TASK run on AlSiO3 in P-31m, +2% uniaxial strain along [1-100], other dimensions held finished: directional harmonic mean hole mass ⟨1/mh*⟩⁻¹ = 0.882 mₑ
r2SCAN run on K1 S2 Y1 in #194 finished: directional harmonic mean hole mass ⟨1/mh*⟩⁻¹ = 0.724 mₑ, Hill-averaged shear modulus GH = 29.86 GPa, polycrystalline Young's modulus (Hill) = 73.89 GPa, c11 = 95.48 GPa, c12 = 29.26 GPa
BEEF-vdW run on Cd3 Hg2 S5 in #44 finished: directional harmonic mean hole mass ⟨1/mh*⟩⁻¹ = 0.173 mₑ, Hill-averaged shear modulus GH = 13.98 GPa, polycrystalline Young's modulus (Hill) = 38.23 GPa, Poisson's ratio from the Hill-averaged bulk and shear moduli = 0.367, aggregate compressional wave velocity VP = 3.479 km s⁻¹
PBEsol run on Ge1 Mg2 O6 Zr1 in #146 finished: directional harmonic mean hole mass ⟨1/mh*⟩⁻¹ = 2.539 mₑ, Hill-averaged shear modulus GH = 98.29 GPa, polycrystalline Young's modulus (Hill) = 250.4 GPa, c11 = 325.3 GPa, c12 = 130.0 GPa
r2SCAN run on Ag3CuS2 in I41/a, -0.8% biaxial strain in the (001) plane (remark: doubtful) finished: directional harmonic mean hole mass ⟨1/mh*⟩⁻¹ = 0.706 mₑ
TM run on Ta3NbO10 in Cm (remark: doubtful) finished: directional harmonic mean hole mass ⟨1/mh*⟩⁻¹ = 2.099 mₑ
vdW-DF3-opt1 run on Ca2 Cs1 P2 Rb1 in #99 finished: directional harmonic mean hole mass ⟨1/mh*⟩⁻¹ = 0.867 mₑ
r2SCAN+D4 run on C7H4F2Se in #11, at 0.5 GPa (remark: doubtful) finished: directional harmonic mean hole mass ⟨1/mh*⟩⁻¹ = 4.825 mₑ